DFT results

1. K3Cu3P2 [R-3m], n-type carriers: r²SCAN+SOC Seebeck coefficient at 900 K and a carrier concentration of 1e+18 cm⁻³ -680 μV K⁻¹, Seebeck coefficient at 900 K and a carrier concentration of 1e+19 cm⁻³ -483 μV K⁻¹, Seebeck coefficient at 900 K and a carrier concentration of 1e+20 cm⁻³ -289 μV K⁻¹, Seebeck coefficient at 900 K and a carrier concentration of 1e+21 cm⁻³ -122 μV K⁻¹
2. ordered Rb0.5Na3.5CoO3 [C2/m], at 300 K: r²SCAN+U lattice thermal conductivity along the a axis 1.3 W/m·K, lattice thermal conductivity along [010] 1.6 W/m·K, lattice thermal conductivity along the c axis 1.4 W/m·K
3. In2CrTe4 [P-3m1], at 300 K: r²SCAN+rVV10 (remark: metallic, and in good metals electrons carry most of the heat; the lattice part leaves out scattering by electrons, so may be too high) lattice thermal conductivity along the a axis 4.5 W/m·K, lattice thermal conductivity along [010] 4.5 W/m·K, lattice thermal conductivity along the c axis 0.89 W/m·K
4. PdAuF5 [P-1], at 300 K: DFT-r2SCAN κ-weighted median phonon group velocity for transport along the most conductive direction 1.8 km s⁻¹, median lifetime of phonons carrying heat along the best-conducting direction 4.7 ps
5. Al2Te5 [C2/m], at 600 K: r²SCAN+rVV10 v_median of heat carriers along the axis of smallest κ 0.84 km s⁻¹, κ-weighted median phonon lifetime for transport along the least conductive direction 18 ps
6. ordered Bi2Te2.5S0.5 [Cm], at 300 K: r²SCAN+rVV10 phonon frequency below which 50% of the heat is carried 20 cm⁻¹, phonon frequency below which 90% of the heat is carried 66 cm⁻¹
7. 12R-Cs2NaCrF6: r²SCAN+U Cs RMS displacement per axis at 298 K 0.124 Å, Na RMS displacement per axis at 298 K 0.113 Å, Cr RMS displacement per axis at 298 K 0.092 Å, F RMS displacement per axis at 298 K 0.128 Å
8. Ag2HgGeTeSe3 [Cm]: r²SCAN+rVV10 DOS(EF) (with SOC) 0.00 per eV per atom
9. NiMn4O8 [C2/m]: r²SCAN+U phonon contribution to the Helmholtz free energy (T = 50 K) 75 meV per atom, phonon contribution to the Helmholtz free energy (T = 100 K) 74 meV per atom, phonon contribution to the Helmholtz free energy (T = 200 K) 68 meV per atom, phonon contribution to the Helmholtz free energy (T = 298 K) 56 meV per atom, phonon contribution to the Helmholtz free energy (T = 600 K) -17 meV per atom, phonon contribution to the Helmholtz free energy (T = 1000 K) -168 meV per atom
10. GdPS4 [I41/acd], at 600 K: DFT-r2SCAN lattice thermal conductivity along the a axis 0.95 W/m·K, lattice thermal conductivity along [010] 0.95 W/m·K, lattice thermal conductivity along the c axis 1.1 W/m·K
11. KMn2O(HPO4)(PO4) [P21/m]: r²SCAN+U and HSE06 strongest IR peak position 3572 cm⁻¹, intensity of the strongest IR band 1700 km/mol, ΣI_IR 13536 km/mol, highest polar longitudinal optical phonon frequency 3594 cm⁻¹
12. Na2HgO2 [I4/mmm], at 600 K: DFT-r2SCAN phonon frequency below which 50% of the heat is carried 56 cm⁻¹, phonon frequency below which 90% of the heat is carried 193 cm⁻¹
13. In3TaO7 [P-1]: DFT-r2SCAN enthalpy of formation -2.18 eV per atom
14. AgMgInF6 [P42nm], hole carriers: r²SCAN+SOC (remark: The holes are so heavy that they may hop rather than move in bands, which the calculation assumes) Seebeck coefficient at 900 K and a carrier concentration of 1e+18 cm⁻³ 839 μV K⁻¹, Seebeck coefficient at 900 K and a carrier concentration of 1e+19 cm⁻³ 641 μV K⁻¹, Seebeck coefficient at 900 K and a carrier concentration of 1e+20 cm⁻³ 442 μV K⁻¹, Seebeck coefficient at 900 K and a carrier concentration of 1e+21 cm⁻³ 239 μV K⁻¹
15. Ba2Zn3As2O2 [I4/mmm]: HSE06+SOC ni(600 K) 2.4e+15 cm^-3, ni(900 K) 1.1e+17 cm^-3
16. SmTaO4 [P2/c], n-type carriers: r²SCAN+SOC Seebeck coefficient at 900 K and a carrier concentration of 1e+18 cm⁻³ -757 μV K⁻¹, Seebeck coefficient at 900 K and a carrier concentration of 1e+19 cm⁻³ -558 μV K⁻¹, Seebeck coefficient at 900 K and a carrier concentration of 1e+20 cm⁻³ -361 μV K⁻¹, Seebeck coefficient at 900 K and a carrier concentration of 1e+21 cm⁻³ -173 μV K⁻¹